Relaxed structures from a DFT study of Fe on Cu's site at the top of the slip by 1/2[1-10] on (110) in Cu (Fm-3m)

They can include metastable forms and reference structures, such as a clean host or a free molecule. Learned potentials proposed many of the starting structures, and made any amorphous part.

A guest at one site (Cu135Fe, net moment 3.2 μB), relaxed in r2SCAN with the slip held:
136
Lattice="5.0568 -7.1514 0 5.0568 7.1514 0 0 -1.7878 21.5596" pbc="T T T"
Cu 3.78 -5.364 0.714
Fe 6.321 -5.363 0.716
Cu 1.264 -1.786 0.714
Cu 3.793 -1.788 0.715
Cu 6.321 -1.79 0.714
Cu 8.849 -1.788 0.715
Cu 3.805 1.788 0.714
Cu 6.321 1.788 0.714
Cu 5.049 -7.159 1.981
Cu 2.525 -3.573 1.98
Cu 5.049 -3.569 1.98
Cu 7.593 -3.569 1.98
Cu 2.536 -0.007 1.981
Cu 5.06 -0.002 1.981
Cu 7.582 -0.002 1.981
Cu 5.06 3.579 1.98
Cu 3.791 -5.363 3.245
Cu 6.321 -5.365 3.245
Cu 1.264 -1.787 3.247
Cu 6.321 -1.789 3.247
Cu 3.794 1.788 3.245
Cu 6.321 1.789 3.244
Cu 3.793 -1.788 3.252
Cu 8.849 -1.788 3.252
Cu 5.058 -7.15 4.508
Cu 2.529 -3.574 4.506
Cu 5.058 -3.578 4.507
Cu 7.584 -3.578 4.507
Cu 2.527 0.002 4.508
Cu 5.057 -0.001 4.507
Cu 7.585 -0.001 4.507
Cu 5.056 3.577 4.506
Cu 3.793 -5.363 5.774
Cu 6.321 -5.364 5.781
Cu 1.264 -1.788 5.777
Cu 3.793 -1.788 5.776
Cu 6.321 -1.788 5.777
Cu 8.849 -1.788 5.776
Cu 3.792 1.788 5.774
Cu 6.321 1.788 5.772
Cu 5.056 -7.152 7.021
Cu 2.528 -3.577 7.021
Cu 5.056 -3.576 7.02
Cu 7.586 -3.576 7.02
Cu 2.529 0 7.021
Cu 5.057 0.001 7.021
Cu 7.585 0.001 7.021
Cu 5.057 3.575 7.021
Cu 3.793 -5.364 8.33
Cu 6.321 -5.364 8.332
Cu 1.264 -1.788 8.331
Cu 3.793 -1.788 8.33
Cu 6.321 -1.788 8.33
Cu 8.849 -1.788 8.33
Cu 3.793 1.788 8.33
Cu 6.321 1.788 8.329
Cu 5.057 -7.151 9.485
Cu 2.529 -3.575 9.486
Cu 5.057 -3.576 9.485
Cu 7.585 -3.576 9.485
Cu 2.528 0 9.485
Cu 5.056 -0.001 9.486
Cu 7.585 -0.001 9.486
Cu 5.056 3.576 9.486
Cu 5.057 -5.363 10.976
Cu 2.528 -1.787 10.976
Cu 5.058 -1.789 10.975
Cu 7.584 -1.789 10.975
Cu 2.528 1.788 10.976
Cu 5.057 1.788 10.974
Cu 7.585 1.788 10.974
Cu 5.057 5.364 10.976
Cu 3.792 -3.576 12.13
Cu 6.321 -3.576 12.131
Cu 1.264 0 12.129
Cu 3.792 0 12.13
Cu 6.321 0 12.133
Cu 8.85 0 12.13
Cu 3.793 3.576 12.13
Cu 6.321 3.576 12.13
Cu 5.057 -5.364 13.441
Cu 2.528 -1.788 13.441
Cu 5.056 -1.788 13.44
Cu 7.585 -1.788 13.44
Cu 2.528 1.788 13.441
Cu 5.057 1.788 13.439
Cu 7.585 1.788 13.439
Cu 5.057 5.364 13.441
Cu 3.792 -3.576 14.686
Cu 6.321 -3.576 14.685
Cu 1.264 0 14.684
Cu 3.792 0 14.685
Cu 6.321 0 14.686
Cu 8.85 0 14.685
Cu 3.793 3.576 14.686
Cu 6.321 3.576 14.686
Cu 5.056 -5.363 15.954
Cu 2.529 -1.788 15.955
Cu 5.057 -1.787 15.955
Cu 7.585 -1.787 15.955
Cu 2.529 1.788 15.954
Cu 5.057 1.787 15.954
Cu 7.585 1.787 15.954
Cu 5.056 5.363 15.955
Cu 3.792 -3.575 17.214
Cu 6.321 -3.576 17.213
Cu 1.264 0 17.209
Cu 3.792 0 17.216
Cu 6.321 0 17.217
Cu 8.85 0 17.216
Cu 3.793 3.576 17.214
Cu 6.321 3.576 17.213
Cu 5.058 -5.365 18.478
Cu 2.527 -1.786 18.479
Cu 5.056 -1.789 18.48
Cu 7.586 -1.789 18.48
Cu 2.527 1.786 18.478
Cu 5.057 1.789 18.479
Cu 7.585 1.789 18.479
Cu 5.058 5.366 18.479
Cu 3.792 -3.576 19.738
Cu 6.321 -3.576 19.743
Cu 1.264 0.001 19.746
Cu 3.794 0 19.745
Cu 6.321 -0.001 19.745
Cu 8.848 0 19.745
Cu 3.793 3.575 19.738
Cu 6.321 3.577 19.743
Cu 5.049 -5.356 21.008
Cu 2.536 -1.794 21.009
Cu 5.06 -1.791 21.008
Cu 7.582 -1.791 21.008
Cu 2.536 1.795 21.008
Cu 5.06 1.79 21.007
Cu 7.582 1.79 21.007
Cu 5.049 5.357 21.009

A guest at one site (Cu135Fe, net moment 3.1 μB), relaxed in r2SCAN with the slip held:
136
Lattice="5.0568 -7.1514 0 5.0568 7.1514 0 0 -1.7878 21.5596" pbc="T T T"
Cu 3.793 -5.363 0.714
Cu 6.321 -5.363 0.714
Cu 1.264 -1.788 0.713
Cu 3.792 -1.788 0.713
Cu 6.321 -1.788 0.713
Cu 8.849 -1.788 0.713
Cu 3.792 1.788 0.712
Cu 6.321 1.788 0.712
Cu 5.057 -7.151 1.974
Cu 2.528 -3.576 1.976
Cu 5.057 -3.575 1.976
Cu 7.585 -3.576 1.976
Cu 2.528 0 1.974
Cu 5.057 0 1.976
Cu 7.585 0 1.974
Cu 5.057 3.575 1.975
Cu 3.792 -5.363 3.24
Cu 6.321 -5.363 3.24
Cu 1.264 -1.788 3.239
Cu 3.793 -1.787 3.239
Cu 6.321 -1.787 3.239
Cu 8.849 -1.788 3.239
Cu 3.793 1.787 3.239
Cu 6.321 1.787 3.239
Cu 5.057 -7.151 4.496
Cu 2.528 -3.576 4.499
Cu 5.057 -3.574 4.498
Cu 7.585 -3.576 4.499
Cu 2.528 0 4.498
Cu 5.057 0 4.501
Cu 7.586 0 4.498
Cu 5.057 3.574 4.497
Cu 3.795 -5.365 5.764
Cu 6.319 -5.365 5.764
Cu 1.262 -1.787 5.764
Cu 3.791 -1.787 5.767
Cu 6.322 -1.787 5.767
Cu 8.852 -1.787 5.764
Cu 3.792 1.787 5.766
Cu 6.322 1.787 5.766
Cu 5.057 -7.15 7.024
Cu 2.528 -3.576 7.008
Cu 5.057 -3.572 7.009
Cu 7.585 -3.576 7.008
Cu 2.527 0 7.009
Cu 5.057 0 7.015
Cu 7.587 0 7.009
Cu 5.057 3.571 7.009
Cu 3.792 -5.36 8.316
Cu 6.322 -5.36 8.316
Cu 1.264 -1.791 8.314
Cu 3.794 -1.793 8.322
Cu 6.319 -1.793 8.322
Cu 8.85 -1.791 8.314
Cu 3.794 1.792 8.322
Cu 6.319 1.792 8.322
Cu 2.528 -3.575 9.48
Cu 5.057 -3.582 9.478
Cu 7.586 -3.575 9.48
Cu 2.54 -0.001 9.467
Cu 5.057 -0.001 9.477
Cu 7.574 -0.001 9.467
Cu 5.057 3.583 9.478
Fe 5.057 -7.15 9.567
Cu 5.057 -5.321 11.024
Cu 2.509 -1.783 10.969
Cu 5.057 -1.788 10.969
Cu 7.604 -1.783 10.969
Cu 2.51 1.783 10.968
Cu 5.057 1.788 10.968
Cu 7.603 1.783 10.968
Cu 5.057 5.321 11.025
Cu 3.785 -3.554 12.146
Cu 6.329 -3.554 12.146
Cu 1.255 0 12.145
Cu 3.789 0 12.126
Cu 6.325 0 12.126
Cu 8.859 0 12.145
Cu 3.784 3.554 12.146
Cu 6.33 3.554 12.146
Cu 2.523 -1.783 13.444
Cu 5.057 -1.78 13.442
Cu 7.591 -1.783 13.444
Cu 2.523 1.783 13.443
Cu 5.057 1.779 13.441
Cu 7.591 1.783 13.443
Cu 5.057 -5.354 13.464
Cu 5.057 5.355 13.465
Cu 3.792 -3.57 14.693
Cu 6.322 -3.57 14.693
Cu 1.262 0 14.699
Cu 3.79 0 14.687
Cu 6.324 0 14.687
Cu 8.851 0 14.699
Cu 3.792 3.57 14.693
Cu 6.322 3.57 14.693
Cu 5.057 -5.361 15.967
Cu 2.527 -1.787 15.959
Cu 5.057 -1.784 15.959
Cu 7.587 -1.787 15.959
Cu 2.527 1.787 15.959
Cu 5.057 1.784 15.958
Cu 7.587 1.787 15.959
Cu 5.057 5.361 15.966
Cu 3.792 -3.573 17.219
Cu 6.321 -3.573 17.219
Cu 1.264 0 17.224
Cu 3.791 0 17.218
Cu 6.322 0 17.218
Cu 8.85 0 17.224
Cu 3.792 3.573 17.219
Cu 6.321 3.573 17.219
Cu 5.057 -5.362 18.485
Cu 2.527 -1.788 18.483
Cu 5.057 -1.787 18.483
Cu 7.586 -1.788 18.483
Cu 2.528 1.788 18.483
Cu 5.057 1.787 18.482
Cu 7.586 1.788 18.483
Cu 5.057 5.363 18.485
Cu 3.793 -3.575 19.746
Cu 6.321 -3.575 19.746
Cu 1.264 0 19.749
Cu 3.792 0 19.745
Cu 6.321 0 19.745
Cu 8.85 0 19.749
Cu 3.793 3.575 19.747
Cu 6.321 3.575 19.747
Cu 5.057 -5.363 21.01
Cu 2.528 -1.788 21.008
Cu 5.057 -1.788 21.01
Cu 7.585 -1.788 21.008
Cu 2.528 1.788 21.009
Cu 5.057 1.787 21.009
Cu 7.585 1.788 21.009
Cu 5.057 5.363 21.009

A guest at one site (Cu135Fe, net moment 3.3 μB), relaxed in r2SCAN with the slip held:
136
Lattice="5.0568 -7.1514 0 5.0568 7.1514 0 0 -1.7878 21.5596" pbc="T T T"
Cu 3.793 -5.363 0.712
Cu 6.321 -5.364 0.709
Cu 1.264 -1.788 0.713
Cu 3.792 -1.788 0.713
Cu 6.321 -1.787 0.712
Cu 8.85 -1.788 0.713
Cu 3.792 1.788 0.712
Cu 6.321 1.788 0.715
Cu 5.056 -7.151 1.978
Cu 2.528 -3.577 1.977
Cu 5.056 -3.576 1.976
Cu 7.586 -3.576 1.976
Cu 2.529 0 1.978
Cu 5.057 0.001 1.977
Cu 7.585 0.001 1.977
Cu 5.057 3.574 1.977
Cu 3.793 -5.364 3.243
Cu 6.321 -5.363 3.234
Cu 1.264 -1.787 3.241
Cu 3.791 -1.787 3.241
Cu 6.321 -1.788 3.24
Cu 8.851 -1.787 3.241
Cu 3.792 1.787 3.243
Cu 6.321 1.787 3.245
Cu 5.06 -7.148 4.504
Cu 2.527 -3.576 4.502
Cu 5.057 -3.577 4.497
Cu 7.585 -3.577 4.497
Cu 2.526 0.003 4.504
Cu 5.056 -0.002 4.502
Cu 7.586 -0.002 4.502
Cu 5.058 3.575 4.502
Cu 3.791 -5.364 5.773
Cu 6.321 -5.359 5.771
Cu 1.264 -1.786 5.772
Cu 3.791 -1.788 5.763
Cu 6.321 -1.789 5.767
Cu 8.851 -1.788 5.763
Cu 3.794 1.787 5.773
Cu 6.321 1.785 5.772
Cu 5.051 -7.152 7.021
Cu 2.525 -3.574 7.016
Cu 5.051 -3.572 7.014
Cu 7.591 -3.572 7.014
Cu 2.534 -0.001 7.021
Cu 5.06 -0.005 7.016
Cu 7.582 -0.005 7.016
Cu 5.06 3.577 7.016
Cu 3.778 -5.363 8.334
Fe 6.321 -5.366 8.343
Cu 1.264 -1.782 8.328
Cu 3.793 -1.788 8.319
Cu 6.321 -1.794 8.326
Cu 8.849 -1.788 8.319
Cu 3.807 1.788 8.334
Cu 6.321 1.789 8.323
Cu 5.034 -7.166 9.493
Cu 2.52 -3.569 9.484
Cu 5.038 -3.565 9.486
Cu 7.604 -3.565 9.486
Cu 2.551 -0.015 9.493
Cu 5.066 -0.002 9.484
Cu 7.576 -0.002 9.484
Cu 5.065 3.582 9.484
Cu 5.064 -5.363 10.97
Cu 2.53 -1.796 10.989
Cu 5.053 -1.782 10.982
Cu 7.589 -1.782 10.982
Cu 2.522 1.788 10.97
Cu 5.054 1.79 10.974
Cu 7.588 1.79 10.974
Cu 5.056 5.355 10.989
Cu 3.795 -3.579 12.137
Cu 6.321 -3.574 12.129
Cu 1.264 -0.002 12.135
Cu 3.791 0.004 12.137
Cu 6.321 0.003 12.134
Cu 8.851 0.004 12.137
Cu 3.79 3.572 12.137
Cu 6.321 3.571 12.138
Cu 5.059 -5.363 13.443
Cu 2.528 -1.788 13.447
Cu 5.058 -1.788 13.444
Cu 7.584 -1.788 13.444
Cu 2.526 1.788 13.443
Cu 5.056 1.788 13.442
Cu 7.586 1.788 13.442
Cu 5.058 5.364 13.447
Cu 3.793 -3.576 14.688
Cu 6.321 -3.576 14.687
Cu 1.264 0.001 14.689
Cu 3.792 0 14.688
Cu 6.321 0.001 14.69
Cu 8.85 0 14.688
Cu 3.792 3.575 14.688
Cu 6.321 3.574 14.69
Cu 5.056 -5.363 15.959
Cu 2.529 -1.788 15.959
Cu 5.057 -1.787 15.958
Cu 7.585 -1.787 15.958
Cu 2.529 1.788 15.959
Cu 5.056 1.788 15.957
Cu 7.586 1.788 15.957
Cu 5.057 5.363 15.959
Cu 3.793 -3.575 17.217
Cu 6.321 -3.576 17.214
Cu 1.264 0 17.215
Cu 3.792 0 17.217
Cu 6.321 0 17.218
Cu 8.85 0 17.217
Cu 3.792 3.576 17.217
Cu 6.321 3.576 17.217
Cu 5.057 -5.363 18.483
Cu 2.528 -1.788 18.483
Cu 5.057 -1.788 18.482
Cu 7.585 -1.788 18.482
Cu 2.528 1.788 18.483
Cu 5.057 1.788 18.481
Cu 7.585 1.788 18.481
Cu 5.057 5.364 18.483
Cu 3.792 -3.576 19.745
Cu 6.321 -3.576 19.744
Cu 1.264 0 19.742
Cu 3.792 0 19.745
Cu 6.321 0 19.748
Cu 8.85 0 19.745
Cu 3.793 3.576 19.745
Cu 6.321 3.576 19.745
Cu 5.057 -5.364 21.01
Cu 2.528 -1.788 21.01
Cu 5.056 -1.788 21.009
Cu 7.586 -1.788 21.009
Cu 2.528 1.788 21.01
Cu 5.057 1.788 21.009
Cu 7.585 1.788 21.009
Cu 5.057 5.363 21.01

A guest at one site (Cu135Fe, net moment 3.2 μB), relaxed in r2SCAN with the slip held:
136
Lattice="5.0568 -7.1514 0 5.0568 7.1514 0 0 -1.7878 21.5596" pbc="T T T"
Cu 3.792 -5.363 0.713
Cu 6.322 -5.363 0.713
Cu 1.265 -1.788 0.713
Cu 3.793 -1.787 0.714
Cu 6.321 -1.787 0.714
Cu 8.849 -1.788 0.713
Cu 3.793 1.787 0.713
Cu 6.321 1.787 0.713
Cu 5.057 -7.151 1.971
Cu 2.528 -3.575 1.977
Cu 5.057 -3.576 1.976
Cu 7.586 -3.575 1.977
Cu 2.528 0 1.978
Cu 5.057 -0.001 1.98
Cu 7.585 0 1.978
Cu 5.057 3.576 1.976
Cu 3.794 -5.365 3.24
Cu 6.32 -5.365 3.24
Cu 1.263 -1.786 3.241
Cu 3.792 -1.789 3.243
Cu 6.321 -1.789 3.243
Cu 8.851 -1.786 3.241
Cu 3.793 1.789 3.242
Cu 6.321 1.789 3.242
Cu 5.057 -7.15 4.503
Cu 2.528 -3.576 4.498
Cu 5.057 -3.576 4.501
Cu 7.586 -3.576 4.498
Cu 2.529 0 4.504
Cu 5.057 -0.001 4.504
Cu 7.584 0 4.504
Cu 5.057 3.576 4.502
Cu 3.785 -5.355 5.77
Cu 6.329 -5.355 5.77
Cu 1.272 -1.795 5.772
Cu 3.796 -1.791 5.772
Cu 6.317 -1.791 5.772
Cu 8.842 -1.795 5.772
Cu 3.796 1.79 5.771
Cu 6.318 1.79 5.771
Fe 5.057 -7.152 7.02
Cu 2.528 -3.576 7.021
Cu 5.057 -3.577 7.019
Cu 7.585 -3.576 7.021
Cu 2.54 0 7.019
Cu 5.057 0 7.02
Cu 7.574 0 7.019
Cu 5.057 3.578 7.019
Cu 3.786 -5.358 8.329
Cu 6.327 -5.358 8.329
Cu 1.271 -1.795 8.331
Cu 3.795 -1.789 8.332
Cu 6.319 -1.789 8.332
Cu 8.842 -1.795 8.331
Cu 3.795 1.79 8.331
Cu 6.319 1.79 8.331
Cu 5.057 -7.152 9.49
Cu 2.529 -3.576 9.494
Cu 5.057 -3.577 9.486
Cu 7.584 -3.576 9.494
Cu 2.53 0 9.487
Cu 5.057 0.001 9.486
Cu 7.584 0 9.487
Cu 5.057 3.576 9.486
Cu 5.057 -5.363 10.975
Cu 2.529 -1.786 10.98
Cu 5.057 -1.789 10.976
Cu 7.584 -1.786 10.98
Cu 2.53 1.787 10.98
Cu 5.057 1.789 10.977
Cu 7.584 1.787 10.98
Cu 5.057 5.362 10.977
Cu 3.793 -3.576 12.133
Cu 6.32 -3.576 12.133
Cu 1.262 0 12.134
Cu 3.793 0 12.132
Cu 6.321 0 12.132
Cu 8.851 0 12.134
Cu 3.793 3.576 12.134
Cu 6.321 3.576 12.134
Cu 5.057 -5.364 13.442
Cu 2.528 -1.788 13.442
Cu 5.057 -1.788 13.443
Cu 7.585 -1.788 13.442
Cu 2.528 1.788 13.442
Cu 5.057 1.787 13.442
Cu 7.585 1.788 13.442
Cu 5.057 5.364 13.442
Cu 3.792 -3.576 14.688
Cu 6.321 -3.576 14.688
Cu 1.265 0 14.689
Cu 3.792 0 14.687
Cu 6.321 0 14.687
Cu 8.849 0 14.689
Cu 3.792 3.576 14.688
Cu 6.321 3.576 14.688
Cu 5.057 -5.364 15.955
Cu 2.528 -1.788 15.957
Cu 5.057 -1.788 15.957
Cu 7.585 -1.788 15.957
Cu 2.528 1.788 15.957
Cu 5.057 1.788 15.956
Cu 7.585 1.788 15.957
Cu 5.057 5.364 15.955
Cu 3.793 -3.576 17.216
Cu 6.32 -3.576 17.216
Cu 1.264 0 17.217
Cu 3.793 0 17.215
Cu 6.321 0 17.215
Cu 8.85 0 17.217
Cu 3.793 3.576 17.216
Cu 6.321 3.576 17.216
Cu 5.057 -5.364 18.481
Cu 2.528 -1.788 18.481
Cu 5.057 -1.788 18.482
Cu 7.585 -1.788 18.481
Cu 2.529 1.788 18.481
Cu 5.057 1.788 18.481
Cu 7.585 1.788 18.481
Cu 5.057 5.364 18.479
Cu 3.792 -3.576 19.745
Cu 6.321 -3.576 19.745
Cu 1.264 0 19.745
Cu 3.792 0 19.744
Cu 6.321 0 19.744
Cu 8.85 0 19.745
Cu 3.793 3.576 19.745
Cu 6.321 3.576 19.745
Cu 5.057 -5.363 21.008
Cu 2.528 -1.788 21.008
Cu 5.057 -1.788 21.01
Cu 7.586 -1.788 21.008
Cu 2.529 1.788 21.009
Cu 5.057 1.788 21.009
Cu 7.585 1.788 21.009
Cu 5.057 5.363 21.007

A guest at one site (Cu135Fe, net moment 3.1 μB), relaxed in r2SCAN with the slip held:
136
Lattice="5.0568 -7.1514 0 5.0568 7.1514 0 0 -1.7878 21.5596" pbc="T T T"
Cu 3.785 -5.372 0.717
Cu 6.329 -5.372 0.717
Cu 1.261 -1.785 0.716
Cu 3.785 -1.78 0.715
Cu 6.328 -1.78 0.715
Cu 8.853 -1.785 0.716
Cu 3.796 1.786 0.717
Cu 6.318 1.786 0.717
Cu 5.057 -7.151 1.982
Cu 2.528 -3.575 1.98
Cu 5.057 -3.577 1.978
Cu 7.586 -3.575 1.98
Cu 2.529 0 1.986
Cu 5.057 0 1.982
Cu 7.585 0 1.986
Cu 5.057 3.576 1.979
Cu 3.794 -5.362 3.248
Cu 6.319 -5.362 3.248
Cu 1.264 -1.787 3.246
Cu 3.794 -1.79 3.246
Cu 6.319 -1.79 3.246
Cu 8.849 -1.787 3.246
Cu 3.793 1.787 3.247
Cu 6.321 1.787 3.247
Cu 5.057 -7.151 4.508
Cu 2.529 -3.576 4.505
Cu 5.057 -3.576 4.511
Cu 7.585 -3.576 4.505
Cu 2.529 0 4.507
Cu 5.057 0 4.508
Cu 7.585 0 4.507
Cu 5.057 3.576 4.504
Cu 3.792 -5.364 5.775
Cu 6.322 -5.364 5.775
Cu 1.264 -1.789 5.775
Cu 3.792 -1.788 5.774
Cu 6.322 -1.788 5.774
Cu 8.849 -1.789 5.775
Cu 3.793 1.789 5.775
Cu 6.321 1.789 5.775
Cu 5.057 -7.151 7.021
Cu 2.529 -3.576 7.021
Cu 5.057 -3.575 7.022
Cu 7.585 -3.576 7.021
Cu 2.528 0 7.02
Cu 5.057 0 7.021
Cu 7.585 0 7.02
Cu 5.057 3.576 7.02
Cu 3.793 -5.363 8.329
Cu 6.32 -5.363 8.329
Cu 1.264 -1.788 8.33
Cu 3.793 -1.788 8.33
Cu 6.321 -1.788 8.33
Cu 8.849 -1.788 8.33
Cu 3.792 1.788 8.33
Cu 6.321 1.788 8.33
Cu 5.057 -7.152 9.485
Cu 2.529 -3.576 9.486
Cu 5.057 -3.575 9.487
Cu 7.585 -3.576 9.486
Cu 2.528 0 9.485
Cu 5.057 0 9.486
Cu 7.585 0 9.485
Cu 5.057 3.575 9.484
Cu 5.057 -5.364 10.973
Cu 2.528 -1.788 10.975
Cu 5.057 -1.788 10.975
Cu 7.585 -1.788 10.975
Cu 2.528 1.788 10.975
Cu 5.057 1.788 10.976
Cu 7.586 1.788 10.975
Cu 5.057 5.363 10.974
Cu 3.793 -3.576 12.131
Cu 6.32 -3.576 12.131
Cu 1.264 0 12.131
Cu 3.792 0 12.13
Cu 6.321 0 12.13
Cu 8.85 0 12.131
Cu 3.792 3.576 12.13
Cu 6.321 3.576 12.13
Cu 5.057 -5.364 13.438
Cu 2.528 -1.788 13.44
Cu 5.057 -1.788 13.439
Cu 7.585 -1.788 13.44
Cu 2.528 1.788 13.439
Cu 5.057 1.788 13.441
Cu 7.586 1.788 13.439
Cu 5.057 5.363 13.439
Cu 3.792 -3.576 14.685
Cu 6.322 -3.576 14.685
Cu 1.265 0 14.686
Cu 3.793 0.001 14.685
Cu 6.321 0.001 14.685
Cu 8.849 0 14.686
Cu 3.793 3.575 14.685
Cu 6.321 3.575 14.685
Cu 5.057 -5.363 15.949
Cu 2.528 -1.788 15.953
Cu 5.057 -1.788 15.952
Cu 7.586 -1.788 15.953
Cu 2.528 1.788 15.955
Cu 5.057 1.787 15.956
Cu 7.585 1.788 15.955
Cu 5.057 5.364 15.953
Cu 3.794 -3.578 17.212
Cu 6.319 -3.578 17.212
Cu 1.263 0.002 17.214
Cu 3.792 -0.001 17.214
Cu 6.321 -0.001 17.214
Cu 8.851 0.002 17.214
Cu 3.793 3.576 17.214
Cu 6.321 3.576 17.214
Cu 5.057 -5.362 18.482
Cu 2.528 -1.788 18.474
Cu 5.057 -1.788 18.478
Cu 7.586 -1.788 18.474
Cu 2.529 1.788 18.48
Cu 5.057 1.787 18.481
Cu 7.584 1.788 18.48
Cu 5.057 5.364 18.478
Cu 3.785 -3.567 19.743
Cu 6.329 -3.567 19.743
Cu 1.271 -0.007 19.745
Cu 3.796 -0.003 19.744
Cu 6.318 -0.003 19.744
Cu 8.842 -0.007 19.745
Cu 3.796 3.578 19.743
Cu 6.318 3.578 19.743
Fe 5.057 -5.364 21.01
Cu 2.528 -1.788 21.01
Cu 5.057 -1.789 21.01
Cu 7.585 -1.788 21.01
Cu 2.539 1.788 21.01
Cu 5.057 1.788 21.01
Cu 7.574 1.788 21.01
Cu 5.057 5.365 21.01
